PrSiP3 (Pna2_1) was studied in r²SCAN, where its shear modulus μ equals 43.8 GPa, its E equals 108 GPa, its Poisson ratio equals 0.23, its density equals 4.02 g cm⁻³, its bulk modulus equals 66.2 GPa and its elastic anisotropy (universal index) equals 0.32.